{"compound": "hexagonal Mg2Ni", "space_group": "No. 180", "measured": "formation enthalpy = -51.9 kJ/mol", "method": "TPSS", "remark": "doubtful: it includes the strain energy of another functional's geometry", "heat of formation [eV atom⁻¹]": -0.11}
{"compound": "trigonal Mg2ZnO3", "space_group": "No. 156", "system": "P3m1 ordered phase, 33% dissimilar pairs", "method": "BLYP", "remark": "doubtful: it includes the strain energy of another functional's geometry", "heat of formation [eV atom⁻¹]": -2.45}
{"compound": "tetragonal TaTiC2", "space_group": "No. 123", "method": "DFT-PBEsol", "heat of formation [eV atom⁻¹]": -0.86}
{"compound": "rhombohedral ordered In0.5Ga0.5Se0.5Te0.5", "space_group": "No. 160", "method": "DFT (LDA)", "heat of formation [eV atom⁻¹]": -0.39}
{"compound": "rhombohedral ordered Mg0.5Zn0.5O", "space_group": "No. 166", "method": "PW91", "heat of formation [eV atom⁻¹]": -2.16}
{"compound": "Li2VOF3", "space_group": "P41", "method": "PBE+U", "heat of formation [eV atom⁻¹]": -3.01}
{"compound": "BaMg2PAs", "space_group": "P4mm", "method": "DFT-PBEsol", "heat of formation [eV atom⁻¹]": -0.86}
{"compound": "alpha-Bi2Pd", "space_group": "C2/m", "system": "started as C2/m", "method": "DFT (LDA)", "remark": "doubtful: it includes the strain energy of another functional's geometry", "heat of formation [eV atom⁻¹]": -0.25}
{"compound": "hexagonal ZrMoN2", "space_group": "No. 187", "method": "optB88-vdW", "heat of formation [eV atom⁻¹]": -1.29}
{"compound": "orthorhombic ordered Ta0.5Nb1.5AsBi", "space_group": "No. 25", "method": "SevenNet-l3i5 (machine-learned potential)", "remark": "doubtful: it relaxed to a cell whose proportions differ from the given one's by over 8%", "heat of formation [eV atom⁻¹]": -0.12}
{"compound": "WPdGe", "space_group": "P-62m", "method": "r2SCAN+rVV10", "remark": "doubtful: it includes the strain energy of another functional's geometry", "heat of formation [eV atom⁻¹]": 0.13}
{"compound": "trigonal ReMoSSe3", "space_group": "No. 156", "method": "PBE+D3(BJ)", "heat of formation [eV atom⁻¹]": -0.47}
{"compound": "hexagonal ordered Hf0.5Zr0.5", "space_group": "No. 187", "method": "WC", "remark": "doubtful: it includes the strain energy of another functional's geometry", "heat of formation [eV atom⁻¹]": 0.01}
{"compound": "tetragonal MnNi2Cu2", "space_group": "No. 139", "method": "PET-OMat-S (machine-learned potential)", "heat of formation [eV atom⁻¹]": 0.09}
{"compound": "monoclinic Ga4AlNSb4", "space_group": "No. 8", "method": "PET-MAD-S 1.6 (machine-learned potential)", "heat of formation [eV atom⁻¹]": -0.10}
{"compound": "orthorhombic Cd3PBi", "space_group": "No. 25", "method": "DFT-PBEsol", "heat of formation [eV atom⁻¹]": 0.11}
{"compound": "monoclinic MgCuW2O8", "space_group": "No. 3", "method": "DFT-PBE", "remark": "doubtful: it includes the strain energy of another functional's geometry", "heat of formation [eV atom⁻¹]": -2.08}
{"compound": "rhombohedral dibismuth tritelluride (Bi2Te3)", "space_group": "No. 166", "measured": "formation enthalpy = -78.24 kJ/mol (298 K)", "method": "PBE+D3(BJ)", "heat of formation [eV atom⁻¹]": -0.23}
{"compound": "monoclinic SrGa2Al2", "space_group": "No. 12", "method": "rVV10", "remark": "doubtful: it includes the strain energy of another functional's geometry", "heat of formation [eV atom⁻¹]": -0.31}
{"compound": "trigonal WSnS4", "space_group": "No. 156", "method": "DFT (LDA)", "remark": "doubtful: it includes the strain energy of another functional's geometry", "heat of formation [eV atom⁻¹]": -0.48}
{"compound": "MgNiO2", "space_group": "P3m1", "method": "DFT-PBE", "heat of formation [eV atom⁻¹]": -1.66}
{"compound": "monoclinic CdSn2O3", "space_group": "No. 11", "method": "DFT-PBEsol", "heat of formation [eV atom⁻¹]": -1.16}
{"compound": "hexagonal Ag6SbBi", "space_group": "No. 187", "method": "DFT-PBE", "heat of formation [eV atom⁻¹]": 0.14}
{"compound": "trigonal Ag2ZnSiSe4", "space_group": "No. 164", "method": "MACE-MPA-0 (machine-learned potential)", "remark": "doubtful: it includes the strain energy of another functional's geometry", "heat of formation [eV atom⁻¹]": -0.11}
{"compound": "TaSbO5", "space_group": "Pm", "method": "DFT-r2SCAN", "remark": "doubtful: it includes the strain energy of another functional's geometry", "heat of formation [eV atom⁻¹]": -2.25}
{"compound": "rhombohedral Cd2AsCl", "space_group": "No. 160", "method": "optB88-vdW", "heat of formation [eV atom⁻¹]": -0.46}
{"compound": "Ge5SSeTe3", "space_group": "I4mm", "method": "DFT-PBE", "heat of formation [eV atom⁻¹]": -0.10}
{"compound": "rhombohedral ZrV3C4", "space_group": "No. 166", "method": "DFT-PBEsol", "remark": "doubtful: it includes the strain energy of another functional's geometry", "heat of formation [eV atom⁻¹]": -0.54}
{"compound": "orthorhombic InGaNSb", "space_group": "No. 17", "method": "DFT-PBE", "heat of formation [eV atom⁻¹]": 0.22}
{"compound": "rhombohedral TiAlO3", "space_group": "No. 161", "method": "MS2", "remark": "doubtful: it includes the strain energy of another functional's geometry", "heat of formation [eV atom⁻¹]": -3.04}
{"compound": "tetragonal Pb4SnSe5", "space_group": "No. 139", "method": "DFT-PBE", "heat of formation [eV atom⁻¹]": -0.55}
{"compound": "trigonal Hf2Ta2TiSe10", "space_group": "No. 156", "method": "RPBE", "remark": "doubtful: it includes the strain energy of another functional's geometry", "heat of formation [eV atom⁻¹]": -0.96}